* tetragonal Y₂Co₅As₂ (space group P4/mmm, #123), using the Y₂Co₅P₂ cell parameters: MS-PBEl average DOS within approximately ±0.2 eV of the Fermi level 0.626 states/eV per atom, spin polarization P close to the Fermi level -24.26 %, maximum site-projected spin moment 1.254 μB
* tetragonal ScPtAu₂ (space group P4/mmm, #123), using the ScPtPd₂ cell parameters: MN12-SX computed E_gap 0.00 eV
* tetragonal ordered InP₀.₈₇₅Sb₀.₁₂₅ (space group P4̄m2, #115): HISS+SOC mean atomic volume 26.2 A^3/atom
* rhombohedral Sc₄PtCo₂Ga (space group R3̄m, #166): r²SCAN mean atomic volume 17.1 A^3/atom
* orthorhombic TiWMoCo (space group Imm2, #44), uniaxial [010] strain of +0.5%: HSE06 mean atomic volume 14.9 A^3/atom
* cubic Pd₃In₇ (space group Im3̄m, #229), uniaxial [001] strain of +1.2%: MACE-MPA-0 (machine-learned potential) mean atomic volume 22.3 A^3/atom
* monoclinic Al₄PAsBiSb (space group Pm, #6): PET-MAD-S 1.6+D3(BJ) (machine-learned potential) bulk elastic modulus 60 GPa
* double perovskite NaLa₂TaO₆, (100) plane strained biaxially by +2.4%: PET-OMat-S (machine-learned potential) mean atomic volume 14.7 A^3/atom
* KUCuS3 (space group Cmcm): PBEsol+SOC total magnetic moment per atom 0.28 Bohr magnetons per atom
* monoclinic Ti₂V₄MoWC₄ (space group Cm, #8): MACE-MPA-0 (machine-learned potential) wavenumber of the lowest-lying optical phonon at the Brillouin zone centre (negative if imaginary) 114.0 cm⁻¹
* orthorhombic NiAl₂Cu₃ (space group Pmmm, #47): LDA mean atomic volume 11.5 A^3/atom
* tetragonal Pb₂AuCuS₂F₂ (space group P4̄m2, #115): LAK computed E_gap 1.30 eV